First-principles data

According to r²SCAN, LaPt [Cmcm, no. 63] has a La RMS displacement per axis at 298 K of 0.100 Å and a Pt RMS displacement per axis at 298 K of 0.106 Å.
At the HSE06 + spin-orbit coupling level, holes in Hg2ZnTe3 [Cc, no. 9] shows a thermopower at room temperature for a doping level of 1e+18 cm⁻³ of 426 uV/K, a thermopower at room temperature for a doping level of 1e+19 cm⁻³ of 236 uV/K, a thermopower at room temperature for a doping level of 1e+20 cm⁻³ of 88 uV/K and a thermopower at room temperature for a doping level of 1e+21 cm⁻³ of 28 uV/K.